Computed values

Calculations on a L21 Ni2MgSn(110) slab (film thickness 10.8 Å) with GGA-PBEsol yield a mean NN distance of 2.578 Å, a film thickness (nucleus to nucleus) of 8.970 Å and a minimum atomic pair distance r_min of 2.476 Å.
With GGA-PBEsol, we obtain for a GaAl2As3(100) slab in Imm2 (film thickness 6.0 Å) a mean NN distance of 2.452 Å, a film thickness (nucleus to nucleus) of 4.510 Å and a minimum atomic pair distance r_min of 2.437 Å.
With GGA-PBEsol, we obtain for a Sc2AlN3(100) slab in C2/m (film thickness 4.6 Å) a mean NN distance of 1.987 Å, a film thickness (nucleus to nucleus) of 3.390 Å and a minimum atomic pair distance r_min of 1.830 Å.
With PBE+D3(BJ), we obtain for a free-standing 2D crystal of NbSSe in R3m (N = 3 layers) a mean NN distance of 2.508 Å, a separation of the outermost nuclei along the surface normal of 15.38 Å and a mean interlayer distance of 6.063 Å.
Calculations on an ordered Mg0.5Zn0.5S(11-20) slab in R3m (film thickness 7.8 Å) with GGA-PBEsol yield a mean NN distance of 2.305 Å, a film thickness (nucleus to nucleus) of 6.309 Å and a minimum atomic pair distance r_min of 2.241 Å.
Calculations on an ordered SnS0.5Se0.5(11-20) slab in R-3m (film thickness 8.4 Å) with GGA-PBE yield a mean NN distance of 2.697 Å, a film thickness (nucleus to nucleus) of 6.608 Å and a minimum atomic pair distance r_min of 2.655 Å.
With GGA-PBEsol, we obtain for a MnP-type NiGe(100) slab (film thickness 5.3 Å) a mean NN distance of 2.327 Å, a film thickness (nucleus to nucleus) of 4.723 Å and a minimum atomic pair distance r_min of 2.294 Å.
Calculations on a D022 TaGa3(100) slab (film thickness 5.8 Å) with GGA-PBE yield a mean NN distance of 2.729 Å, a film thickness (nucleus to nucleus) of 3.990 Å and a minimum atomic pair distance r_min of 2.605 Å.
Calculations on the (11-20) surface of TiTaC2 in R-3m (6.2 Å film) with GGA-PBEsol yield a mean NN distance of 2.077 Å, a film thickness (nucleus to nucleus) of 4.614 Å and a minimum atomic pair distance r_min of 2.042 Å.
Calculations on a Ga3AsSb2(11-20) slab in P3m1 (film thickness 8.5 Å) with GGA-PBEsol yield a mean NN distance of 2.540 Å, a film thickness (nucleus to nucleus) of 7.158 Å and a minimum atomic pair distance r_min of 2.428 Å.
With GGA-PBEsol, we obtain for the (110) surface of B2 CoFe in Pm-3m (9.9 Å film) a mean NN distance of 2.388 Å, a film thickness (nucleus to nucleus) of 7.971 Å and a minimum atomic pair distance r_min of 2.328 Å.
With PBE+D3(BJ), we obtain for a free-standing 2D crystal of TiS2 in P-3m1 (1L) a mean NN distance of 2.415 Å, a separation of the outermost nuclei along the surface normal of 2.869 Å and a cell length a of 3.365 Å.
With GGA-PBE, we obtain for a GaSe(10-10) slab in P6_3/mmc (film thickness 6.5 Å) a mean NN distance of 2.690 Å, a film thickness (nucleus to nucleus) of 5.167 Å and a minimum atomic pair distance r_min of 2.674 Å.
With r²SCAN, we obtain for a Nb2MoSi6(001) slab in C222 (film thickness 13.1 Å) a mean NN distance of 2.548 Å, a film thickness (nucleus to nucleus) of 10.89 Å and a minimum atomic pair distance r_min of 2.530 Å.
With GGA-PBE, we obtain for a rocksalt SrTe(110) slab (film thickness 9.5 Å) a mean NN distance of 3.246 Å, a film thickness (nucleus to nucleus) of 7.303 Å and a minimum atomic pair distance r_min of 3.215 Å.
Calculations on a CsCl-type NiMn(110) slab (film thickness 10.3 Å) with GGA-PBE yield a mean NN distance of 2.483 Å, a film thickness (nucleus to nucleus) of 8.350 Å and a minimum atomic pair distance r_min of 2.416 Å.